Formula  Space group  Case  Theory  Remark  Result
TaN  I41md  O substituting for N, 1 in 18  GGA-PBEsol  -  substitution energy 0.01 eV
Cd2HgSe3  R3  Mg substituting for Cd (site 2 of 2), 1 in 8  r²SCAN  -  substitution energy -1.38 eV
Ni3Si2Ge2  No. 8  -  r²SCAN  -  volume 13.5 Å³ per atom
barium palladium aluminum antimonide Ba2Pd6AlSb  No. 166  -  SevenNet-0 (machine-learned potential)  -  volume 24.0 Å³ per atom
Sc6Ru5Sn intermetallic  No. 71  (001) face, 6.8 Å film  GGA-PBEsol  -  density of states within about 0.2 eV of the Fermi level 1.115 states/eV per atom
francium manganese fluoride FrMnF3  No. 221  V_Fr^{0}, 30-atom cell, from the pure elements  r²SCAN  doubtful  formation energy 4.41 eV
Sc5Pd4Al intermetallic  No. 123  (101) face, 9.7 Å film  v2-sregTM  -  work function 3.81 eV
Ni5SnSe2  I4/mmm  -  DFT-LDA  -  lowest optical phonon at the zone centre (negative if imaginary) 79.40 cm⁻¹
SrTiF6 (strontium hexafluorotitanate)  No. 225  -  GGA-PBEsol  without LO-TO splitting  highest zone-center phonon 631 cm⁻¹
Sc8Hf2Zr intermetallic  No. 2  (110) face, 8.6 Å film  r²SCAN  -  mean distance to the nearest neighbour 3.036 Å; distance between the film's outermost nuclei 7.710 Å; shortest distance between two atoms 2.955 Å
NbSn intermetallic  No. 63  (001) face, 11.1 Å film  r²SCAN+SOC  -  density of states within about 0.2 eV of the Fermi level 0.524 states/eV per atom
ordered CuIn0.5Al0.5O2  No. 51  Cu_In^{0}, 32-atom cell  r²SCAN+D4  -  calculated widest gap near the Fermi level 0.537 eV; calculated gap between filled and empty levels 0.000 eV
Fe7CoB4  Amm2  Cu substituting for Fe (site 2 of 5), 1 in 21  BEEF-vdW  doubtful: it includes the strain energy of another functional's geometry  substitution energy 1.05 eV
CaAg3Ga3  P21/m  (010) surface, 10.9 Å film  HSE  doubtful: it includes the strain energy of another functional's geometry  surface energy 0.74 J/m²
Sc6SeS5  No. 12  -  GGA-PBEsol  -  formation energy -1.96 eV per atom
Ba3Ag4In2 intermetallic  No. 12  -  PET-MAD-S 1.6 (machine-learned potential)  -  formation energy -0.38 eV per atom
FeIr2Pd  R3m  (11-20) surface, 4.0 Å film  MACE-MPA-0 (machine-learned potential)  -  surface energy 2.38 J/m²
gadolinium molybdenum oxide Gd6MoO12  No. 148  -  MVS  -  calculated gap between filled and empty levels 2.156 eV
Nb4BSi  No. 124  W_Nb, 1 in 16  HISS  doubtful: the cells may differ in a second way, such as a distortion that only some of them made, so their differences needn't come from the stated change  density of states within about 0.4 eV of the Fermi level 0.330 states/eV per atom
PtB (platinum monoboride)  -  slab model of the (100) surface, about 8 Å thick, with Pd for the outermost Pt  r²SCAN  -  density of states within about 0.2 eV of the Fermi level 0.469 states/eV per atom
Sc3GeS2  No. 71  (001) face, 16.7 Å film  GGA-PBEsol  -  density of states within about 0.2 eV of the Fermi level 0.351 states/eV per atom
Ta4Rh intermetallic  -  slab model of the (110) surface, about 10 Å thick ({310} on the underlying cubic axes), with Ti for the outermost Ta  TASK  -  work function 3.17 eV
Pb2HfRuO6  I4/m  (100) surface, 5.6 Å film  GGA-PBEsol  -  magnetic moment 0.00 μB per atom
KCdCO3F  No. 188  V_O^{0}, 42-atom cell, from the pure elements  SevenNet-l3i5 (machine-learned potential)  -  formation energy 3.95 eV
sodium palladium hydride Na2PdH6  No. 225  (111) face, 4.2 Å film  GGA-PBEsol  -  surface energy 0.19 J/m²
La3Zn2Al intermetallic  -  slab model of the (110) surface, about 13 Å thick, with In for the outermost Al  HSE  -  calculated band gap 0.00 eV
CrPdAs  Pnma  (001) surface, 7.5 Å film  PBEsol+DMFT  -  largest lasting moment of a d shell in the paramagnet 3.987 μB; largest instantaneous moment of a d shell 4.133 μB
RbICl6  No. 166  -  DD-RSH-CAM  -  calculated band gap 3.91 eV
TmIn3 intermetallic  No. 221  -  HSE  -  density of states within about 0.2 eV of the Fermi level 0.304 states/eV per atom; spin polarisation near the Fermi level -5.10 %; largest spin moment on one atom 1.089 μB
W2Mo7Pt3  Pm  Hf substituting for W (site 2 of 2), 1 in 4  HSE  -  density of states within about 0.4 eV of the Fermi level 0.639 states/eV per atom
Bi3SbTe2  C2/c  (010) surface, 20.9 Å film  BEEF-vdW  doubtful: it includes the strain energy of another functional's geometry  surface energy 0.20 J/m²
MoSeTe  P63mc  sheet, 2 layers  G0W0+BSE  -  binding energy of the lowest direct exciton 0.267 eV